Computed values

revTPSS run on Ni3Pt (No. 65), nickel-site copper (next to 8 Ni and 4 Pt), 16.7% Cu (remark: doubtful) finished: M_tot per cell = 3.661 Bohr magnetons
PBE+D3(BJ) run on CCa2O6Si (No. 155), calcium-site sodium, 25% Na finished: M_tot per cell = 1 Bohr magnetons, largest atomic spin magnetic moment = 0.209 Bohr magnetons
DFT-PBEsol run on AlGa3In2N6 (No. 8), neutral gallium monovacancy (site 3 of 3), 24-atom cell finished: M_tot per cell = 2.932 Bohr magnetons, largest atomic spin magnetic moment = 0.486 Bohr magnetons
DFT-PBEsol run on InGaO3 (P63/mmc), P substituting for O (3-fold site), 1 in 18 finished: M_tot per cell = 0.938 Bohr magnetons, largest atomic spin magnetic moment = 0.251 Bohr magnetons